Computed values

compound & space group & functional & density of states within about 0.2 eV of the Fermi energy [states/eV per atom] \\
\hline
ZrTe3 & P21/m & rVV10 & 0.327 \\